Computed values

PET-MAD, harmonic, on a structure that the potential relaxed and DFT didn't gives BiTiO3 (No. 227) a lowest optical phonon at Γ (negative if imaginary) by a learned potential of -143 cm⁻¹, a highest phonon at Γ without the LO shift by a learned potential of 766 cm⁻¹, a lowest phonon among the waves that double the cell (negative if imaginary) by a learned potential of -114 cm⁻¹, a most imaginary phonon (negative, or 0 if there is none) by a learned potential of -143 cm⁻¹ and a top of the phonon spectrum by a learned potential of 781 cm⁻¹.
DFT (r2SCAN) gives iron digermanide (FeGe2) (No. 64) a formation energy of 0.17 eV/atom.
the learned potential PET-MAD, at its own relaxed structure and not DFT's predicts that PtZrO4 (No. 65) has a volume in a learned potential, at its own relaxed structure of 11.93 Å³ per atom, a formation energy in a learned potential, at its own relaxed structures of -2.097 eV per atom and an energy above rivals in a learned potential, at its own relaxed structures of 84 meV per atom.
DFT (r2SCAN) predicts that Ni3Pt2Cu3 (No. 166) has a density of 12.90 g/cm³, an energy above competing phases of 38 meV/atom, a cohesive energy of 4.71 eV/atom and a states at Fermi level of 0.78 per eV per atom.
r2SCAN+rVV10 predicts that La2FeS4 (P21/m) has a formation energy of -1.95 eV/atom.
r2SCAN+U predicts that Ga3TiO6 (No. 8) has a net magnetic moment of 0.00 μB/atom.
DFT (r2SCAN) gives PaPt3B2 (No. 65) a formation energy of -0.40 eV/atom.
DFT (r2SCAN) predicts that CaCdVO3Te (No. 11) has a density of 4.42 g/cm³, an energy above competing phases of 157 meV/atom and a cohesive energy of 4.82 eV/atom.
r2SCAN+rVV10 predicts that Zn3O2(CO3) (No. 31) has a formation energy of -1.53 eV/atom.
DFT (r2SCAN) gives KZn2Po2 (No. 2) a formation energy of -0.47 eV/atom.
r2SCAN+rVV10 gives Sc3TiMnP5 (R3m) a formation energy of -1.32 eV/atom.
r2SCAN+U predicts that VTeF2 (No. 141) has a net magnetic moment of 0.50 μB/atom.
r2SCAN+rVV10 predicts that CuCF6 (No. 4) has a calculated band gap of 1.62 eV.
hybrid DFT (HSE06) predicts that Cu3FeGaRh3O9 (P3m1) has a calculated band gap of 1.69 eV.
r2SCAN+rVV10 gives Cr2ZrGeS6 (Fdd2) a density of 3.87 g/cm³, an energy above competing phases of 55 meV/atom and a cohesive energy of 4.67 eV/atom.
PET-OMat, harmonic, on a structure that the potential relaxed and DFT didn't predicts that Y3MnO6 (Cmc21) has a lowest optical phonon at Γ (negative if imaginary) by a learned potential of 82 cm⁻¹, a highest phonon at Γ without the LO shift by a learned potential of 609 cm⁻¹, a lowest phonon among the waves that double the cell (negative if imaginary) by a learned potential of 32 cm⁻¹, a most imaginary phonon (negative, or 0 if there is none) by a learned potential of 0 cm⁻¹, a top of the phonon spectrum by a learned potential of 634 cm⁻¹ and a mean phonon frequency by a learned potential of 303 cm⁻¹.
hybrid DFT (HSE06) predicts that GaGe2As (No. 160) has a calculated least direct gap of 0.89 eV.
DFT (LDA) gives Ca3Fe4Sn13 (No. 223) a calculated band gap of 0.00 eV.
r2SCAN+rVV10 predicts that PtAlCrSe4 (P21/m) has a formation energy of -0.77 eV/atom.
r2SCAN+U predicts that Li8Mn3Sn4O15 (No. 12) has a volume of 10.2 Å³/atom.
DFT (PBEsol) predicts that CoNi (No. 164) has a bulk modulus of 238 GPa.
r2SCAN+D4 gives the (103) Au3AsSe4 surface (No. 121) (remark: perhaps lowered by a distortion) a surface energy of 0.13 J/m2.
DFT (r2SCAN) gives ZrW (No. 74) a calculated band gap of 0.00 eV.
r2SCAN+rVV10 gives Al2NbVTe6 (No. 1) a largest atomic moment of 2.46 μB, a magnetisation of 0.03 T, a size of the spin polarisation at Fermi level of 10 % and a lead of parallel spins over the best other order of -7 meV per magnetic atom.
DFT (r2SCAN) gives AgAl3As2Se2 (No. 115) a calculated band gap of 1.66 eV.
DFT (r2SCAN) gives the (110) Cs5AgS2 surface (No. 14) a surface energy of 0.17 J/m2.
r2SCAN+U gives NiCrRhO4 (No. 74) a formation energy of -1.53 eV/atom.
DFT (r2SCAN) gives CuCoCr3Te6 (P312) a net magnetic moment of 0.92 μB/atom.
DFT (r2SCAN) predicts that Sr2Co2ScN3 (No. 10) has a density of 4.89 g/cm³, an energy above competing phases of 89 meV/atom, a cohesive energy of 4.83 eV/atom and a states at Fermi level of 0.03 per eV per atom.
hybrid DFT (HSE06) gives Cu5FeO4 (I-4m2) a calculated least direct gap of 2.50 eV, a density of 4.05 g/cm³ and an energy above competing phases of 121 meV/atom.
r2SCAN+U predicts that Pd2VF7 (No. 136) has a largest atomic moment of 1.46 μB, a magnetisation of 0.00 T and a lead of parallel spins over the best other order of -18 meV per magnetic atom.
r2SCAN+rVV10 predicts that IrTaO5 (P2/m) has a volume of 11.7 Å³/atom.